{"compound": "free-standing (111) slab of polar orthorhombic (Pca21) ZrO2 with 5 cation layers", "system": "polar axis c, with 1 × (O²⁻ added on the positive face and O²⁻ taken off on the negative face) per 46 Å² cell", "method": "one-shot HSE06 on r2SCAN+rVV10 orbitals and geometries", "remark": "not checked against measurements; the k-mesh can miss a band edge", "ionization potential E_vac − E_VBM at the positively polarized surface [eV]": 6.90, "ionization potential of the negatively polarized surface [eV]": 6.71, "EA (positive polar face) [eV]": 1.78, "E_vac − E_CBM at the negative polar face [eV]": 1.59, "computed VBM–CBM gap (counting any surface states) [eV]": 5.12}
{"compound": "α-quartz silicon dioxide", "system": "N–Cu defect pair (N(O)–Cu(i)), lowest-energy configuration for each charge state", "method": "DFT-HSE06", "remark": "energies and stresses disagree on it; not checked against measurements", "relaxation volume in charge state +2 with the Fermi level at the valence band maximum [Å³]": 4.9, "relaxation volume for q = +2, E_F at the CBM [Å³]": 38.6}
{"compound": "Ir_5/RuO2(110) (clean surface)", "system": "without surface reaction", "method": "DFT-PBEsol", "remark": "the same calculation in r2SCAN+rVV10 missed its lab check; the slab's magnetism may be an artefact", "energy of the heaped or upright form less the flat-lying form [eV]": -1.18}
{"compound": "Si(100)-(2×1) with two H per dimer, one on each dimer atom", "system": "full inhibitor layer of 3-hexyne (bound by hexyne + H* → C6H11*), 1.18 nm² supercell, coverage of 3.4 molecules/nm²", "method": "HSE06-D3(BJ)//r2SCAN+rVV10", "remark": "r2SCAN+rVV10 missed its lab check on layers' densities and losses; this layer may not form", "average reaction energy per molecule [eV]": -2.22, "energy change on re-adsorption of the most loosely bound inhibitor molecule [eV]": -2.12}